Simulation summary

Formula & Symmetry & Method & Isotropic shear modulus μ (Hill approximation) [GPa] & E$_{Hill}$ [GPa] & Stiffness matrix element C11 [GPa] & Stiffness matrix element C12 [GPa] & Stiffness matrix element C13 [GPa] & Stiffness matrix element C33 [GPa] \\
\hline
Co$_{8}$NiAg & P3m1 & PET-OMat-S (machine-learned potential) & 74.16 & 194.4 & 298.1 & 137.1 & 92.18 & 304.0 \\